At the HSE06 on r2SCAN+rVV10 geometries level, an m-Hf0.5Zr0.5O2 (111) slab in vacuum (P21/c, 3 cation layers) (alternating Hf and Zr planes, 4 H2O adsorbed per 49 Å² cell on each surface) (remark: not checked against measurements; sensitive to the arrangement of H; the k-mesh can miss a band edge) shows an E_vac − E_CBM(bulk) at the surface with the higher vacuum level of 1.75 eV and a bulk-referenced electron affinity (lower-vacuum-level side) of 1.64 eV.

According to one-shot HSE06 on r2SCAN+rVV10 orbitals and geometries, an unsupported (100) thin film of β-phase (C2/m) Ga2O3 with a thickness of 8 cation layers (hkl relative to a 12.2 Å × 3.0 Å × 5.8 Å cell, unpassivated) (remark: not checked against measurements; the k-mesh can miss a band edge) has a bulk-referenced electron affinity (average of the two surfaces) of 4.06 eV.